Relaxed structures from a DFT study of interstitial Cu at the As core of the 90° Shockley partial in AlAs (F-43m)

They can include metastable forms and reference structures, such as a clean host or a free molecule. Learned potentials proposed many of the starting structures, and made any amorphous part.

The defect in the dipole's cell (Al288As288Cu, net moment 1 μB), relaxed in r2SCAN:
577
Lattice="19.6482 -19.728 0.0167 22.0094 19.728 -0.0284 0 0 16.0645" pbc="T T T"
Al 22.72 -16.022 0.011
As 10.98 -10.299 0.008
Al 20.293 -9.463 0.004
As 20.337 -6.999 0.006
As 27.241 -6.981 0.007
Al 22.657 -6.165 0.005
Al 29.555 -6.192 0.022
Al 8.614 -6.133 0.011
As 36.345 -3.867 0.029
As 8.525 -3.674 0.014
As 22.779 -3.704 0.007
As 29.646 -3.728 0.033
Al 3.825 -2.861 0.004
Al 18.209 -2.887 0.001
Al 25.097 -2.861 0.007
As 25.362 -0.403 0.009
As 38.356 -0.448 -0.005
Al 1.118 0.414 0.009
Al 7.931 0.408 0.04
Al 27.668 0.466 0.007
As 21.177 2.865 0
As 28.118 2.891 0.015
Al 23.501 3.714 0.004
Al 16.683 3.753 0.002
As 30.605 6.133 0.026
As 16.752 6.191 0.006
As 23.622 6.172 -0.001
Al 32.962 6.929 -0.017
Al 19.05 6.992 -0.001
Al 25.948 7.001 0.005
As 12.153 9.434 -0.014
As 19.074 9.439 0.001
As 25.993 9.462 -0.005
Al 14.461 10.215 0.02
Al 21.371 10.279 -0.009
Al 28.32 10.287 0.004
As 21.336 12.736 -0.017
As 28.301 12.751 -0.013
Al 16.753 13.435 0.008
Al 23.639 13.568 -0.019
Al 18.924 16.816 -0.014
As 3.457 -0.414 0.072
Al 30.506 3.656 0.071
As 14.447 12.654 0.057
Al 31.976 -3.012 0.205
Al 13.968 0.616 0.256
As 32.503 -0.618 0.688
Al 11.643 0.613 1.358
As 34.805 -0.649 1.802
Al 12.194 -6.079 1.947
As 12.262 -3.59 1.855
As 10.957 2.936 1.923
As 16.967 -16.856 2.001
Al 19.278 -16.022 2.012
As 19.165 -13.564 2.01
As 26.059 -13.519 1.992
Al 14.461 -12.786 2.01
Al 21.476 -12.739 2.013
As 14.469 -10.299 2.006
As 21.449 -10.279 2.01
As 28.335 -10.263 1.998
Al 16.805 -9.467 2.013
Al 30.652 -9.511 2.008
Al 9.826 -9.417 2.021
Al 23.756 -9.444 2.013
As 30.653 -7.081 2.015
As 16.854 -6.995 2.017
As 23.793 -6.987 2.012
As 9.845 -6.92 2.013
Al 19.192 -6.176 2.016
Al 26.104 -6.173 2.011
As 5.044 -3.666 2.019
As 19.323 -3.712 2.023
As 26.201 -3.712 2.007
Al 35.188 -3.068 2.018
Al 21.661 -2.871 2.018
Al 28.511 -2.914 2.015
Al 14.701 -2.833 1.982
As 28.796 -0.451 1.951
As 21.945 -0.417 2.025
Al 17.539 0.399 2.031
Al 24.266 0.444 2.014
Al 39.396 0.426 1.997
As 4.221 2.871 1.997
As 17.757 2.856 2.008
As 24.64 2.889 2.021
Al 34.174 3.555 1.99
Al 20.058 3.696 2.014
Al 26.997 3.718 2.042
Al 6.478 3.762 1.962
Al 13.221 3.803 1.967
As 34.131 6.059 1.986
As 13.288 6.235 2.004
As 20.173 6.152 2.008
As 27.111 6.179 2.021
Al 8.704 7.027 1.957
Al 15.6 6.984 2.01
Al 22.479 6.999 2.009
Al 29.462 6.976 2.043
As 15.616 9.422 2.024
As 22.523 9.459 2.002
As 29.505 9.459 2.012
Al 17.92 10.227 2.015
Al 24.836 10.296 2.003
As 17.899 12.669 2.022
As 24.818 12.758 1.993
Al 20.178 13.536 1.998
Al 27.136 13.599 1.996
As 20.08 15.991 1.99
Al 22.357 16.845 1.985
As 22.058 19.301 2.004
Al 32.955 -6.322 2.11
Al 7.366 -2.794 2.054
As 15.268 -0.436 2.054
Al 4.657 0.429 2.055
As 31.719 2.792 2.086
As 32.927 -3.898 2.238
As 7.038 -0.344 2.182
Al 31.063 0.411 2.38
As 11.793 -0.398 3.666
Al 11.201 -2.774 3.921
As 38.179 -0.434 3.926
Al 27.702 0.417 3.937
Al 35.801 0.394 3.854
Al 9.845 3.805 3.939
As 20.442 -16.853 4.021
Al 22.741 -16.022 4.027
As 15.671 -13.577 4.014
As 22.626 -13.566 4.021
Al 17.997 -12.75 4.017
Al 24.922 -12.735 4.016
As 10.987 -10.287 4.024
As 17.978 -10.286 4.017
As 24.885 -10.284 4.018
Al 20.3 -9.461 4.019
Al 27.187 -9.482 4.011
Al 13.314 -9.42 4.007
As 20.347 -7 4.019
As 27.191 -7.044 4.019
As 13.34 -6.927 3.988
Al 29.509 -6.326 4.021
Al 22.664 -6.163 4.019
Al 15.699 -6.143 4.024
Al 8.69 -6.019 4.024
As 29.5 -3.907 4.006
As 36.325 -3.799 4.04
As 15.802 -3.673 4.033
As 22.792 -3.704 4.019
As 8.725 -3.5 4.03
Al 3.818 -2.867 4.022
Al 18.185 -2.871 4.031
Al 25.111 -2.871 4.016
As 3.497 -0.413 4.037
As 25.388 -0.414 4.005
Al 1.173 0.426 4.014
Al 14.079 0.394 4.007
As 28.188 2.85 4.036
As 35.447 2.839 3.978
As 14.311 2.863 3.96
As 21.179 2.868 4.027
As 7.554 3.016 3.998
Al 16.611 3.681 4
Al 23.503 3.722 4.027
Al 37.787 3.687 3.974
As 16.717 6.134 4.014
As 9.848 6.246 3.96
As 23.631 6.183 4.018
Al 32.981 6.947 4.001
Al 12.147 7.029 4.003
Al 19.023 6.957 4.014
Al 25.957 7.021 4.022
As 19.064 9.407 4.016
As 12.149 9.461 4.017
As 26.016 9.489 4.01
Al 14.471 10.198 4.039
Al 21.36 10.263 4.01
Al 28.348 10.331 4.01
As 21.336 12.72 4.004
As 28.364 12.816 3.998
Al 16.745 13.478 4.025
Al 23.636 13.56 4
As 23.53 16.017 3.992
Al 18.916 16.839 3.979
As 18.549 -0.426 4.09
Al 20.88 0.417 4.063
Al 30.608 3.623 4.109
As 30.633 6.11 4.059
As 14.467 12.627 4.077
Al 31.725 -3.047 4.219
Al 8.055 0.621 4.266
As 31.2 -0.621 4.722
Al 10.384 0.634 5.353
As 28.914 -0.601 5.806
As 34.861 -0.491 5.878
Al 39.34 0.415 5.936
As 10.961 2.961 5.929
As 16.957 -16.86 6.016
Al 19.276 -16.029 6.027
As 19.162 -13.568 6.029
As 26.06 -13.514 6.041
Al 14.507 -12.736 6.022
Al 21.474 -12.745 6.031
As 14.491 -10.263 6.013
As 21.445 -10.285 6.03
As 28.338 -10.262 6.022
Al 16.826 -9.452 6.025
Al 23.751 -9.453 6.024
Al 30.649 -9.488 6.045
Al 9.827 -9.413 6.031
As 16.873 -6.987 6.021
As 23.783 -6.999 6.029
As 9.844 -6.918 6.03
Al 19.21 -6.171 6.029
Al 26.095 -6.2 6.031
Al 12.193 -6.085 6.016
As 5.031 -3.691 6.02
As 19.347 -3.712 6.027
As 26.174 -3.748 6.031
As 12.251 -3.593 6.015
Al 28.489 -3.022 6.011
Al 35.154 -2.956 6.01
Al 21.689 -2.87 6.034
Al 7.344 -2.816 6.024
As 22.029 -0.422 6.047
Al 24.355 0.44 6.036
As 4.22 2.88 6.029
As 17.714 2.856 6.023
As 24.659 2.891 6.028
Al 20.035 3.688 6.026
Al 27.014 3.71 6.021
Al 34.274 3.682 6.022
Al 6.485 3.768 6.03
Al 13.239 3.75 5.952
As 20.16 6.144 6.024
As 13.281 6.193 6.002
As 27.118 6.177 6.024
As 34.191 6.151 6.008
Al 8.709 7.024 5.981
Al 15.592 6.962 6.02
Al 22.469 6.993 6.021
Al 29.461 6.995 6.038
As 15.617 9.4 6.04
As 22.518 9.451 6.018
As 29.503 9.474 6.019
Al 17.918 10.22 6.02
Al 24.833 10.288 6.015
As 17.902 12.665 6.015
As 24.814 12.747 6.007
Al 20.178 13.544 6.007
Al 27.13 13.582 6
As 20.075 16.005 5.987
Al 22.356 16.856 5.994
As 22.045 19.315 5.977
As 30.648 -7.051 6.054
Al 32.958 -6.302 6.087
As 32.93 -3.864 6.148
Al 14.66 -2.836 6.061
As 6.819 -0.407 6.131
As 14.98 -0.379 6.149
Al 4.531 0.424 6.081
Al 17.374 0.412 6.075
As 31.937 2.828 6.121
Al 32.634 0.441 6.387
As 10.362 -0.388 7.691
Al 35.992 0.381 7.848
Al 10.871 -2.812 7.945
Al 9.87 3.797 7.941
As 20.432 -16.854 8.041
Al 22.728 -16.019 8.047
As 15.674 -13.569 8.035
As 22.628 -13.558 8.041
Al 18 -12.743 8.04
Al 24.915 -12.69 8.034
As 10.988 -10.273 8.044
As 17.979 -10.277 8.038
As 24.899 -10.241 8.036
Al 20.303 -9.455 8.04
Al 13.325 -9.444 8.027
Al 27.209 -9.437 8.03
As 13.37 -6.967 8.006
As 20.351 -6.991 8.041
As 27.239 -6.984 8.041
Al 15.722 -6.167 8.033
Al 22.673 -6.158 8.042
Al 8.624 -6.124 8.042
As 36.318 -3.822 7.986
As 8.543 -3.658 8.047
As 15.854 -3.705 8.03
As 22.814 -3.695 8.043
Al 3.836 -2.858 8.038
Al 18.218 -2.887 8.038
Al 25.143 -2.857 8.044
As 18.559 -0.439 8.034
As 25.576 -0.41 7.98
As 38.299 -0.445 7.962
Al 1.134 0.421 8.043
Al 20.888 0.415 8.03
Al 27.974 0.426 7.973
As 35.466 2.816 8.019
As 7.629 2.895 8.018
As 21.172 2.866 8.03
As 28.228 2.874 8.001
As 14.336 3.025 8.017
Al 16.66 3.738 8.033
Al 23.5 3.716 8.026
Al 37.791 3.692 8.009
As 30.637 6.138 8.035
As 9.848 6.232 7.99
As 16.732 6.177 8.037
As 23.62 6.174 8.029
Al 12.153 7.003 8.013
Al 19.037 6.981 8.031
Al 25.949 7.002 8.026
Al 32.984 6.963 8.02
As 12.151 9.44 8.03
As 19.07 9.428 8.029
As 25.997 9.465 8.024
Al 14.467 10.201 8.045
Al 21.367 10.276 8.024
Al 28.321 10.301 8.023
As 21.34 12.733 8.016
As 28.308 12.765 8.015
Al 16.743 13.462 8.009
Al 23.643 13.569 8.014
As 23.541 16.027 8.002
Al 18.915 16.819 7.992
Al 29.551 -6.194 8.061
As 29.621 -3.728 8.059
As 3.474 -0.411 8.104
Al 8.003 0.436 8.086
Al 30.623 3.657 8.072
As 14.454 12.636 8.07
Al 31.951 -3.019 8.211
Al 14.064 0.628 8.204
As 32.525 -0.611 8.64
Al 11.515 0.642 9.568
As 34.825 -0.659 9.716
As 12.257 -3.605 9.903
As 16.963 -16.86 10.041
Al 19.275 -16.022 10.05
As 19.165 -13.564 10.048
As 26.06 -13.51 10.027
Al 14.469 -12.78 10.045
Al 21.477 -12.736 10.049
As 14.475 -10.294 10.042
As 21.455 -10.276 10.046
As 28.335 -10.255 10.037
Al 16.811 -9.464 10.048
Al 23.762 -9.436 10.049
As 23.808 -6.979 10.049
Al 19.202 -6.172 10.05
Al 12.194 -6.094 9.988
Al 35.185 -3.089 10.006
Al 14.685 -2.859 10.016
Al 21.686 -2.867 10.047
As 22.016 -0.415 10.029
Al 17.495 0.411 10.048
Al 24.374 0.428 9.987
Al 39.355 0.418 9.988
As 4.228 2.875 10.033
As 17.738 2.862 10.04
As 24.662 2.882 10.02
As 10.949 2.98 9.971
Al 34.175 3.569 10.03
Al 20.051 3.698 10.039
Al 27.02 3.699 10.014
Al 6.482 3.772 10.004
Al 13.226 3.816 10.039
As 34.142 6.071 10.021
As 13.284 6.241 10.041
As 20.166 6.153 10.04
As 27.119 6.168 10.024
Al 8.704 7.034 9.997
Al 15.6 6.984 10.049
Al 22.476 6.999 10.037
Al 29.457 7.002 10.032
As 22.522 9.459 10.034
As 29.501 9.478 10.028
Al 17.917 10.228 10.034
Al 24.837 10.296 10.031
As 17.893 12.671 10.02
As 24.82 12.76 10.026
Al 20.173 13.538 10.022
Al 27.139 13.602 10.029
As 20.069 15.994 10.001
Al 22.348 16.847 10.005
As 22.027 19.301 10.006
Al 30.646 -9.492 10.052
Al 9.827 -9.413 10.057
As 30.644 -7.057 10.065
As 16.862 -6.99 10.053
As 9.843 -6.917 10.051
Al 32.962 -6.346 10.115
Al 26.12 -6.156 10.05
As 5.05 -3.661 10.055
As 19.342 -3.708 10.056
As 26.241 -3.694 10.054
Al 28.557 -2.881 10.075
Al 7.374 -2.788 10.088
As 15.178 -0.431 10.093
As 28.913 -0.425 10.052
Al 4.67 0.432 10.086
As 31.728 2.856 10.127
As 15.614 9.422 10.058
As 32.942 -3.936 10.205
As 7.066 -0.334 10.205
Al 31.204 0.459 10.387
As 11.807 -0.417 11.777
As 38.16 -0.441 11.92
Al 35.727 0.315 11.887
As 15.649 -13.61 12.05
Al 13.312 -9.428 12.045
Al 27.203 -9.444 12.049
As 13.34 -6.933 12.027
As 36.336 -3.843 12.022
Al 11.188 -2.803 11.97
As 3.467 -0.415 12.044
As 25.411 -0.405 12.029
Al 1.139 0.42 12.028
Al 20.88 0.414 12.048
Al 27.725 0.448 12.011
As 35.398 2.766 12.017
As 14.317 2.874 12.016
As 21.182 2.866 12.041
As 7.552 3.022 12.038
Al 37.745 3.646 12.017
Al 16.62 3.69 12.05
Al 23.512 3.711 12.033
Al 9.84 3.811 12.023
As 9.849 6.249 11.999
As 23.634 6.174 12.038
Al 32.975 6.937 12.037
Al 12.147 7.032 12.049
Al 19.024 6.964 12.048
Al 25.962 7.01 12.035
As 19.059 9.416 12.044
As 12.149 9.464 12.05
As 26.016 9.481 12.035
Al 21.358 10.266 12.041
Al 28.346 10.328 12.039
As 21.327 12.724 12.033
As 28.361 12.813 12.032
Al 16.748 13.451 12.033
Al 23.629 13.56 12.03
As 23.516 16.017 12.019
Al 18.908 16.838 11.996
As 20.44 -16.854 12.053
Al 22.738 -16.017 12.06
As 22.63 -13.559 12.055
Al 17.979 -12.767 12.054
Al 24.926 -12.719 12.052
As 10.988 -10.293 12.06
As 17.972 -10.299 12.052
As 24.9 -10.263 12.053
Al 20.296 -9.466 12.053
As 20.351 -7.003 12.053
As 27.228 -6.994 12.06
Al 22.67 -6.16 12.054
Al 29.54 -6.217 12.075
Al 15.697 -6.142 12.056
Al 8.686 -6.021 12.063
As 29.6 -3.768 12.084
As 15.799 -3.668 12.066
As 22.809 -3.701 12.054
As 8.714 -3.501 12.071
Al 3.806 -2.868 12.052
Al 18.184 -2.872 12.054
Al 25.133 -2.862 12.058
As 18.525 -0.422 12.093
Al 14.084 0.414 12.109
As 28.146 2.889 12.05
Al 30.517 3.737 12.088
As 16.717 6.142 12.054
As 30.603 6.192 12.06
Al 14.469 10.205 12.075
As 14.46 12.633 12.107
Al 31.885 -2.959 12.194
As 32.341 -0.557 12.26
Al 8.043 0.627 12.313
Al 10.35 0.622 13.442
Al 30.903 0.499 13.913
As 16.939 -16.882 14.049
As 14.466 -10.313 14.046
As 35.228 -0.656 14.017
As 21.99 -0.425 14.049
Al 24.307 0.441 14.04
Al 39.301 0.387 13.966
As 10.976 2.948 13.983
Al 34.149 3.506 14.045
Al 13.259 3.745 14.032
As 34.125 6.027 14.041
As 13.285 6.19 14.038
Al 8.707 7.031 14.019
Al 22.478 6.987 14.049
As 22.518 9.448 14.047
Al 24.833 10.281 14.044
As 17.893 12.667 14.049
As 24.806 12.741 14.036
Al 20.169 13.547 14.039
Al 27.123 13.574 14.035
As 20.057 16.007 14.02
Al 22.34 16.855 14.024
As 22.024 19.312 14.004
Al 19.258 -16.041 14.058
As 19.155 -13.578 14.061
As 26.058 -13.511 14.073
Al 14.451 -12.802 14.055
Al 21.469 -12.746 14.062
As 21.447 -10.283 14.062
As 28.342 -10.253 14.054
Al 16.803 -9.478 14.055
Al 30.65 -9.474 14.074
Al 9.825 -9.418 14.065
Al 23.755 -9.441 14.058
As 16.86 -7.007 14.05
As 23.797 -6.984 14.064
As 30.659 -7.035 14.083
As 9.842 -6.922 14.066
Al 32.966 -6.273 14.128
Al 19.197 -6.181 14.056
Al 26.109 -6.161 14.067
Al 12.19 -6.083 14.053
As 5.018 -3.699 14.051
As 19.334 -3.72 14.052
As 26.219 -3.702 14.077
As 12.251 -3.59 14.058
Al 35.267 -3.062 14.067
Al 21.673 -2.876 14.054
Al 28.537 -2.911 14.087
Al 7.326 -2.811 14.064
Al 14.661 -2.812 14.096
As 6.757 -0.41 14.137
As 28.698 -0.442 14.076
Al 4.484 0.419 14.095
Al 17.367 0.41 14.109
As 31.658 2.848 14.102
As 4.211 2.88 14.058
As 17.734 2.854 14.056
As 24.637 2.89 14.054
Al 20.05 3.686 14.051
Al 26.98 3.728 14.056
Al 6.476 3.769 14.071
As 20.167 6.145 14.053
As 27.105 6.188 14.055
Al 15.593 6.971 14.064
Al 29.447 7.005 14.078
As 15.614 9.411 14.079
As 29.498 9.479 14.057
Al 17.917 10.224 14.054
As 32.975 -3.84 14.19
As 14.985 -0.362 14.23
Cu 33.008 -0.308 14.549
As 10.22 -0.412 15.718
As 13.365 -6.979 16.036
Al 10.839 -2.795 15.969
Al 36.036 0.349 16.014
As 35.43 2.77 16.047
As 7.62 2.882 16.045
Al 37.756 3.671 16.032
Al 9.868 3.782 15.993
As 9.847 6.223 16.017
Al 12.152 6.998 16.045
As 23.529 16.026 16.033
As 20.425 -16.859 16.068
As 15.656 -13.59 16.064
As 22.626 -13.56 16.071
Al 17.984 -12.756 16.067
Al 24.913 -12.69 16.066
As 17.968 -10.29 16.067
As 24.899 -10.241 16.067
Al 13.314 -9.459 16.055
Al 27.208 -9.434 16.06
Al 15.714 -6.171 16.06
As 15.849 -3.71 16.058
As 18.567 -0.443 16.057
Al 20.881 0.415 16.053
As 14.398 3.013 16.054
